DFT results

formula & case & method & remark & VBM depth below vacuum [eV] \\
\hline
In$_{2}$Si$_{2}$P$_{3}$Br$_{3}$ & free-standing 2D crystal & r2SCAN & doubtful & 6.0 \\